Compound	Space group	Case	Theory	Result
MgY2	I4/mmm	biaxial ε_∥ = +0.75%, (100) plane	MEAM (force field)	total energy per atom referenced to zero strain 0.585 meV atom⁻¹; average of the two in-plane principal stresses (tension taken as positive) 0.431 GPa
Sr2Zn4GeSi3	P-4m2	+2% (001) biaxial strain, out-of-plane dimension fixed	r²SCAN	mean nearest-neighbour (NN) spacing 2.690 Å; shortest Ge–X distance (X in the first shell) 2.607 Å; distance from Ge to its farthest first-shell neighbor 2.607 Å
Hf5Te4	I4/m	biaxial ε_∥ = +0.5%, (001) plane	r²SCAN	volume 24.2 A^3/atom
Ti4Mn3Rh	P4/mmm	under uniaxial strain of -4.5% in the [110] direction	GGA-PBEsol	volume 12.9 A^3/atom